DFT results

C11H20Cl3NO3 [P21, monoclinic] by r2SCAN+rVV10 -> nearest neighbours (C–Cl) 1.78 Å
Sc2OsZn [P4/mmm, tetragonal] by r2SCAN -> nearest neighbours (Sc–Os) 2.77 Å, nearest neighbours (Sc–Zn) 2.91 Å
C15H14N2OS [P-1, triclinic] by r2SCAN+rVV10 -> nearest neighbours (H–N) 1.02 Å, nearest neighbours (C–H) 1.08 Å, nearest neighbours (C–O) 1.22 Å, nearest neighbours (C–N) 1.34 Å, nearest neighbours (C–C) 1.39 Å, nearest neighbours (C–S) 1.68 Å
Ti8O2N3 [C2/m, monoclinic] by r2SCAN -> nearest neighbours (Ti–N) 2.06 Å, nearest neighbours (Ti–O) 2.11 Å
LiIn2SnBr5 [Cmc21] by r2SCAN+rVV10 -> nearest neighbours (Li–Br) 2.50 Å, nearest neighbours (Sn–Br) 2.74 Å, nearest neighbours (In–Br) 3.18 Å
AcCCl [C2/m] by r2SCAN+rVV10 -> nearest neighbours (C–C) 1.33 Å, nearest neighbours (Ac–C) 2.60 Å, nearest neighbours (Ac–Cl) 2.99 Å
Y4ScPd5 [P4/mmm, tetragonal] by r2SCAN -> nearest neighbours (Sc–Pd) 2.88 Å, nearest neighbours (Y–Pd) 3.01 Å
KAgSeF6 [P312, trigonal] by r2SCAN -> nearest neighbours (Se–F) 1.95 Å, nearest neighbours (Ag–F) 2.44 Å, nearest neighbours (K–F) 2.68 Å
La3CBr5 [C2/c] by r2SCAN+rVV10 -> nearest neighbours (La–C) 2.31 Å, nearest neighbours (La–Br) 2.99 Å
MgZrNi10 [Pmmm, orthorhombic] by r2SCAN -> nearest neighbours (Ni–Ni) 2.33 Å, nearest neighbours (Mg–Ni) 2.69 Å, nearest neighbours (Zr–Ni) 2.71 Å
Li2ZnHfO4 [I-4m2, tetragonal] by r2SCAN -> nearest neighbours (Hf–O) 2.07 Å, nearest neighbours (Li–O) 2.09 Å, nearest neighbours (Zn–O) 2.10 Å
RbTlVCl4 [I4mm, tetragonal] by r2SCAN+U+rVV10 -> nearest neighbours (V–Cl) 2.46 Å, nearest neighbours (Rb–Cl) 3.18 Å, nearest neighbours (Tl–Cl) 3.19 Å